crystal; system; theory; remark; result
amorphous Si3N4 with 4.3 NH2 and 4.3 NH per nm²; "HfCl4 adsorbed on a full inhibitor layer of acetylacetone (enol) (bound by Hacac + NH2* → C5H7O2* + NH3; 3.4 per nm²), less one molecule per cell,, 1.16 nm² cell"; r2SCAN+rVV10; "one patch of a glass that a learned potential made; the slab has a lower form"; "shortest hafnium–oxygen distance, from the molecule to an inhibitor 2.12 Å; Hf height of the precursor above the pristine layer's top heavy atom 1.4 Å; Bader charge of the adsorbate -0.10 e"
hydroxylated m-ZrO2(-111) with 4.5 bridging OH/nm²; "HfCl4 adsorbed on a full inhibitor layer of butylphosphonic acid (bound by BuPO3H2 + OH* → PC4H10O3* + H2O; 4.5 per nm²), surface cell area 1.33 nm²"; r2SCAN+rVV10; the reference layer relaxed to a lower form; "shortest hafnium–oxygen distance, from the molecule to an inhibitor 2.09 Å; Hf height of the precursor above the pristine layer's top heavy atom -1.4 Å; Bader charge of the adsorbate -0.10 e"
amorphous SiO2 with 4.1 OH per nm²; "(cyclopentadienyl)trimethoxohafnium adsorbed on a full inhibitor layer of acetic acid (bound by AcOH + OH* → C2H3O2* + H2O; 3.4 per nm²), less one molecule per cell,, 1.45 nm² cell"; r2SCAN+rVV10; "one patch of a glass that a learned potential made; the slab has a lower form"; "shortest hafnium–oxygen distance, from the molecule to an inhibitor 2.38 Å; shortest distance from the molecule's Hf to the surface's O 2.37 Å; shortest distance from the molecule's O to the surface's Si 1.80 Å; Hf height of the precursor above the pristine layer's top heavy atom -0.7 Å; Bader charge of the adsorbate 0.00 e"